DFT results

## Fe3Si in Fm-3m, Mn substituting for Fe (next to 4 Fe and 4 Si), 4.17% Mn
DFT (r2SCAN) results
electronic density of states near the Fermi level (within about 0.4 eV): 0.741 states/eV per atom
spin polarization near the Fermi level: -41.50 %
net magnetic moment of the simulation cell (spin only): 53.19 μ_B
maximum spin magnetic moment on a single atom: 2.907 μ_B

## Y$_{2}$Co$_{2}$Zn in P4/mbm, No. 127, lithium replacing zinc ($\mathrm{Li_{Zn}}$), 1-in-6 replacement
PET-OMat-S (machine-learned potential) results
energy of substitution: 0.7 eV